Computed values

When δ-WN in P6̄m2 (-0.5% equibiaxial strain in (112̄0)) is calculated with DFT-PBEsol (remark: without LO-TO splitting), the highest zone-center phonon is 493 cm⁻¹.

When NaCl-type LaP is calculated with PET-MAD-S 1.6 (machine-learned potential), the shear modulus (Hill average) is 48.48 GPa, the Young's modulus (Hill average) is 120.5 GPa, the elastic constant C11 is 182.8 GPa, the elastic constant C12 is 25.72 GPa, the elastic constant C44 is 34.74 GPa and the Poisson's ratio (Hill average) is 0.243.